Computed values

We ran ωB97X-D3(BJ) on the product complex of the gas-phase protolysis Ru(CH3)Cp(CO)2 + N2H4 → Ru(NH2NH)(CH3)(CO)2 + CpH (singlet spin state) and found that its Ru-C bond length (bond that breaks during the reaction) is 2.46 angstrom, its Mayer bond order of the Ru–C bond broken in the reaction is 0.68, its H-N bond length (bond that breaks during the reaction) is 2.54 angstrom, its Mayer bond order of the H–N bond broken in the reaction is 0.00, its Ru–N distance (bond formed in the reaction) is 2.05 angstrom and its Mayer bond order for the ruthenium–nitrogen bond established in the course of the reaction is 1.16.